Simulation summary

| crystal | symmetry | case | method | remark | result |
|---|---|---|---|---|---|
| CoGa2Al6 | P-62m | - | r2SCAN | - | DOS within ~0.2 eV of EF 0.245 states/eV per atom |
| Rh5Ni | - | (110) film, about 8 Å thick ({100} on the underlying cubic axes), with Co for the outermost Ni | HSE06 | - | DOS within ~0.2 eV of EF 0.650 states/eV per atom; spin polarisation of the electronic states near the Fermi level -28.18 %; maximum local spin moment 2.360 μB |
| (110) tetragonal Pt3RhRu4 surface | P4mm | 9.5 Å slab | HISS | - | DOS within ~0.2 eV of EF 0.718 states/eV per atom |
| rhombohedral La2PSr | R3m | - | r2SCAN | - | DOS within ~0.2 eV of EF 1.356 states/eV per atom; mean Fermi velocity ⟨vF⟩ 1.978 10⁵ m/s |
| (010) monoclinic CoCu3 surface | C2/m | 4.9 Å slab | r2SCAN | - | DOS within ~0.2 eV of EF 0.490 states/eV per atom; maximum local spin moment 2.014 μB |
| nickel monogermanide (NiGe) | - | thin (10-10)-oriented layer, ~10 Å thick, outermost Ni replaced by Pd | LDA | - | DOS within ~0.2 eV of EF 0.594 states/eV per atom |
| Au4Si | C2221 | - | HSE06 | - | DOS within ~0.2 eV of EF 0.085 states/eV per atom |
| (110) tetragonal CuNi3 surface | P4/mmm | 7.0 Å slab | HSE06 | doubtful: the run may have ended in a false, metastable or unconverged electronic or spin state | DOS within ~0.2 eV of EF 0.158 states/eV per atom; spin polarisation of the electronic states near the Fermi level 26.04 %; maximum local spin moment 0.997 μB |
| (101) tetragonal AsFLaRh surface | P4/nmm | 10.9 Å slab | AM05 | - | DOS within ~0.2 eV of EF 0.378 states/eV per atom |
| (110) tetragonal Co3FeGa2 surface | P4/mmm | 4.0 Å slab | PBEsol+SOC | - | DOS within ~0.2 eV of EF 1.269 states/eV per atom; maximum local spin moment 2.681 μB; maximum magnitude of the site-projected orbital moment 0.115 μB |
| rhombohedral Ge4PdPt2 | R-3m | - | r2SCAN | - | DOS within ~0.2 eV of EF 0.328 states/eV per atom |
| (010) monoclinic Ca3Ga4Ni2 surface | C2/m | 6.4 Å slab | HSE06 | - | DOS within ~0.2 eV of EF 0.493 states/eV per atom |
| (110) monoclinic Li8Pb3 surface | C2/m | 12.1 Å slab | HISS | - | DOS within ~0.2 eV of EF 0.219 states/eV per atom |
| (100) monoclinic FeIr2 surface | C2/m | 18.6 Å slab | PBEsol | not the ground state | DOS within ~0.2 eV of EF 1.171 states/eV per atom; spin polarisation of the electronic states near the Fermi level 5.47 %; maximum local spin moment 2.266 μB |
| tetragonal Co2Ni2Pd | I4/mmm | - | HSE06 | - | DOS within ~0.2 eV of EF 0.446 states/eV per atom; spin polarisation of the electronic states near the Fermi level -48.71 %; maximum local spin moment 2.229 μB |
| (11-20) rhombohedral AgCu2Ni surface | R3m | 7.9 Å slab | r2SCAN | - | DOS within ~0.2 eV of EF 0.483 states/eV per atom; spin polarisation of the electronic states near the Fermi level -25.63 %; maximum local spin moment 0.749 μB |
| (0001) trigonal Mg2Pd2Sc surface | P-3m1 | 11.0 Å slab | PBEsol | doubtful | DOS within ~0.2 eV of EF 0.573 states/eV per atom |
| (010) orthorhombic EuIrSn2 surface | Cmcm | 5.5 Å slab | HISS | - | DOS within ~0.2 eV of EF 0.489 states/eV per atom; spin polarisation of the electronic states near the Fermi level 12.03 %; maximum local spin moment 6.981 μB |
| (001) orthorhombic Au6MgZn5 surface | Immm | 6.6 Å slab | r2SCAN+SOC | - | DOS within ~0.2 eV of EF 0.391 states/eV per atom |
| (001) orthorhombic BaCuGa2 surface | Cmcm | 7.1 Å slab | r2SCAN | - | DOS within ~0.2 eV of EF 0.769 states/eV per atom |
| cubic tantalum(II) oxide (TaO) | Pm-3m | (110) face, 12.8 Å slab | HISS | - | DOS within ~0.2 eV of EF 0.220 states/eV per atom |
| (100) orthorhombic Ge2NiY surface | Cmcm | 8.1 Å slab | r2SCAN+rVV10 | - | DOS within ~0.2 eV of EF 0.510 states/eV per atom |
| (100) beta-molybdenum monoboride surface | Cmcm | 9.4 Å slab | PBEsol | - | DOS within ~0.2 eV of EF 0.562 states/eV per atom |
| MoPtNi2 | I4/mmm | (100) surface, 9.3 Å film | LDA | - | DOS within ~0.2 eV of EF 0.998 states/eV per atom |
| (001) monoclinic Al6AuPd5 surface | P2/m | 19.5 Å slab | HSEsol | - | DOS within ~0.2 eV of EF 0.263 states/eV per atom |
| (110) tetragonal NiY2Zn surface | P4/mmm | 9.7 Å slab | HSE06 | - | DOS within ~0.2 eV of EF 0.617 states/eV per atom |
| (100) tetragonal GaMg2PtSr surface | I4mm | 6.6 Å slab | r2SCAN | doubtful | DOS within ~0.2 eV of EF 0.525 states/eV per atom |
| cubic Ag2InZr | Fm-3m | - | HSE06 | - | DOS within ~0.2 eV of EF 0.307 states/eV per atom; mean Fermi velocity ⟨vF⟩ 7.892 10⁵ m/s |
| FeMoNiPt | - | thin (100)-oriented layer, ~7 Å thick, outermost Fe replaced by Ru | PBEsol | - | DOS within ~0.2 eV of EF 1.134 states/eV per atom; spin polarisation of the electronic states near the Fermi level -9.57 %; maximum local spin moment 2.075 μB |
| (010) monoclinic Ag2Ba4N surface | P21/m | 11.5 Å slab | optB88-vdW | doubtful: the cells may differ in a second way, such as a distortion that only some of them made, so their differences needn't come from the stated change | DOS within ~0.2 eV of EF 0.830 states/eV per atom |
| (110) tetragonal Al4GeRh surface | I41/amd | 6.3 Å slab | PBEsol | - | DOS within ~0.2 eV of EF 0.453 states/eV per atom |
| (100) monoclinic O3SbSm3 surface | C2/m | 11.9 Å slab | PBEsol | - | DOS within ~0.2 eV of EF 3.578 states/eV per atom; spin polarisation of the electronic states near the Fermi level 97.49 %; maximum local spin moment 5.199 μB |